Calculated properties

compound & symmetry & case & measured & functional & remark & result \\
\hline
GaAuZr & P6$_{3}$/mmc & - & - & DFT (r2SCAN) & - & ΔH$_{f}$ -0.63 eV per atom \\
EuCaMgPAs & Cmc21 & - & - & MACE-MPA-0 (machine-learned potential) & - & Debye temperature from elastic constants 291.8 K \\
Mo3W3Si2 & R32 & 1 + 1 superlattice & - & hybrid DFT (HSE06) & - & calculated band gap 0.00 eV \\
Pt$_{3}$Pd$_{3}$Ti$_{2}$ & R$\bar{3}$m & m/n superlattice, m = 2, n = 2 & - & DFT (r2SCAN) & - & D$_{calc}$ 13.88 g/cm^3; average nearest-neighbour interatomic distance 2.739 angstrom; cell length a 5.528 angstrom; c-axis lattice parameter 27.13 angstrom; mean interatomic distance between platinum and its 12 nearest neighbouring atoms 2.770 angstrom; mean interatomic distance between palladium and its 12 nearest neighbouring atoms 2.762 angstrom \\
W (tungsten) & - & - & - & TPSS & - & density of states within about 0.4 eV of the Fermi energy 0.483 states/eV per atom \\
Mn$_{2}$WCrO$_{8}$ & C2/m & m/n superlattice, m = 2, n = 2 & - & DFT-PBEsol & - & net magnetic moment μ 0.83 μ_B/atom \\
ordered LaAuAl$_{0.5}$In$_{0.5}$Ga$_{2}$ & Pmm2 & m/n superlattice, m = 1, n = 1 & - & MACE-MPA-0 (machine-learned potential) & - & volume per atom 21.9 Å³ per atom \\
Sr6SnSiO2 & P4/mmm & 1 + 1 superlattice & - & N12 & - & volume per atom 25.4 Å³ per atom \\
ScRbS$_{2}$ & R3m & - & - & PBEsol0 & - & calculated band gap 3.58 eV \\
Cd$_{2}$NiCo$_{2}$CuFe$_{2}$ & P$\bar{4}$m2 & - & - & rev-vdW-DF2 & - & density of states within about 0.4 eV of the Fermi energy 0.744 states/eV per atom; DOS spin polarization near E$_{F}$ -51.18 %; maximum atom-resolved spin moment 2.690 μB \\
CaMgGeSiN4 & I-4 & 1 + 1 superlattice & - & BLYP & - & calculated band gap 3.20 eV \\
TaSbRh$_{6}$ & P4/mmm & m/n superlattice, m = 1, n = 1 & - & SevenNet-0 (machine-learned potential) & - & modulus of rigidity (Hill average) 51.82 GPa; Hill-averaged Young's modulus 145.2 GPa; Poisson's ratio (Voigt–Reuss–Hill average) 0.401; longitudinal acoustic velocity (polycrystalline average) 5.031 km s⁻¹; v$_{t}$ (polycrystal) 2.043 km s⁻¹; Debye temperature from elastic constants 276.9 K \\
FeMn & Pm$\bar{3}$m & - & - & DFT (LDA) & doubtful: it includes the strain energy of another functional's geometry & ΔH$_{f}$ 0.10 eV per atom \\
PdPtFe$_{2}$Ge$_{2}$ & P4mm & - & - & PET-OMat-S (machine-learned potential) & - & ΔH$_{f}$ -0.24 eV per atom \\
Nd2InTl & P4/mmm & - & - & TASK & - & density of states within about 0.4 eV of the Fermi energy 2.496 states/eV per atom; DOS spin polarization near E$_{F}$ 79.24 %; maximum atom-resolved spin moment 3.424 μB \\
NiCuCo$_{4}$Ru$_{6}$ & P3m1 & m/n superlattice, m = 1, n = 1 & - & DFT (r2SCAN) & - & density of states within about 0.4 eV of the Fermi energy 0.824 states/eV per atom; DOS spin polarization near E$_{F}$ -30.52 %; maximum atom-resolved spin moment 1.948 μB \\
ScCsO$_{2}$ & R$\bar{3}$m & - & - & PBEsol+U & - & compression modulus 103 GPa \\
SnPbSb2O4ICl & Amm2 & 1 + 1 superlattice & - & MACE-MPA-0 (machine-learned potential) & - & modulus of rigidity (Hill average) 14.09 GPa; Hill-averaged Young's modulus 36.94 GPa; highest zone-center phonon frequency of the computed cell 533.7 1/cm; Poisson's ratio (Voigt–Reuss–Hill average) 0.310; longitudinal acoustic velocity (polycrystalline average) 2.877 km s⁻¹; v$_{t}$ (polycrystal) 1.508 km s⁻¹ \\
AgLaPd2Al2 & P-3m1 & - & - & SevenNet-l3i5 (machine-learned potential) & - & ΔH$_{f}$ -0.71 eV per atom \\
TiO$_{2}$ (titania) & I4$_{1}$/amd & - & TiO2 (anatase, I41/amd): electron mass = 1 m_e (approximate) & DFT (r2SCAN) & - & CBM effective mass 0.97 mₑ \\
LaBrClI & Pm & m/n superlattice, m = 3, n = 3 & - & SCAN+rVV10 & doubtful & CBM effective mass 3.59 mₑ \\
BaAu2Al2 & P4/nmm & - & - & OFR2 & - & density of states within about 0.4 eV of the Fermi energy 0.572 states/eV per atom \\
ordered BaZr$_{0.5}$Ti$_{0.5}$O$_{3}$ & P4/mmm & m/n superlattice, m = 1, n = 1 & - & MS-PBEl & - & CBM effective mass 0.75 mₑ \\
SnCdPb$_{2}$Se$_{2}$S$_{2}$ & P2/m & m/n superlattice, m = 2, n = 2 & - & MACE-MPA-0 (machine-learned potential) & - & compression modulus 49 GPa \\
ordered MgAu$_{2}$Al$_{0.5}$Ga$_{0.5}$ & P$\bar{3}$m1 & m/n superlattice, m = 1, n = 1 & - & DFT (r2SCAN) & - & density of states within about 0.4 eV of the Fermi energy 0.209 states/eV per atom \\
Pt$_{3}$Ti$_{2}$ & Cmcm & - & - & DFT-PBEsol & - & volume per atom 15.3 Å³ per atom \\
AuHgCuLa & C2/m & m/n superlattice, m = 2, n = 2 & - & DFT (r2SCAN) & - & density of states within about 0.4 eV of the Fermi energy 0.544 states/eV per atom \\
SnAt2 & - & sheet, two layers, turned 180°, At over Sn & - & r2SCAN+rVV10 & - & binding energy per unit area between the two layers 0.218 J m⁻² \\
CoFeMn & Cmme & m/n superlattice, m = 2, n = 2 & - & PET-OMat-S (machine-learned potential) & - & ΔH$_{f}$ 0.06 eV per atom \\
ordered Hf$_{0.5}$Ti$_{0.5}$S$_{2}$ & P$\bar{3}$m1 & m/n superlattice, m = 2, n = 2 & - & r2SCAN+D3(BJ) & - & ΔH$_{f}$ -1.51 eV per atom \\
ordered TiMg$_{0.5}$Zn$_{0.5}$Ga & P$\bar{6}$m2 & m/n superlattice, m = 1, n = 1 & - & PET-MAD-S 1.6 (machine-learned potential) & - & ΔH$_{f}$ -0.26 eV per atom \\
DyKO2 & R-3m & - & - & DFT-PBEsol & - & DOS spin polarization near E$_{F}$ -100 %; maximum atom-resolved spin moment 4.810 μB \\